1. c-BN, vacancy-H pair (V_B–H_i), charge -1, C1 but nearly C3v symmetry, atom: the defect's H, with 1 N as neighbours: r²SCAN H···A distance (A = nearest acceptor faced by N–H, here N) 1.91 Å, donor–acceptor distance d(N···N) for the closest acceptor faced by N–H 2.71 Å, ∠N–H···N (nearest acceptor faced by N–H) 131 °